* gaseous AsF2: PBE0-D3(BJ) As-F distance (centre to ligand) 1.729 Å, intrinsic atomic orbital charge on the central As 1.02 e, Bader charge on the central As 1.37 e
* gaseous AsFBr2⁺, doublet, cation of: dibromofluoroarsine: ωB97X-D3(BJ) As-F distance 1.684 Å, As-Br distance (center to ligand) 2.224 Å, Br-As-Br angle 114 degrees, Br-As-F angle 106 degrees